DFT results

Task: estimate the r2SCAN with HSE06 band edges result for a Pt atom occupying an Al lattice site (Pt_Al) in ordered Ga₀.₂₅Al₀.₇₅P [P-43m, #215] (chemically ordered alloy, growth conditions giving the lowest formation energy, Δμ(Pt) = -1.29 eV, Δμ(Al) = -0.95 eV with respect to elemental Pt and Al) (remark: an unsure finite-size correction; not checked against measurements).
Answer: defect formation energy at the valence band maximum (q = -3) 8.70 eV